{"formula": "GaH4InNa2", "sg": "Amm2", "xc": "r²SCAN", "volume [Å³ per atom]": 16.1}
{"formula": "CSi3", "sg": "P2/m", "xc": "GGA-PBEsol", "volume [Å³ per atom]": 13.5}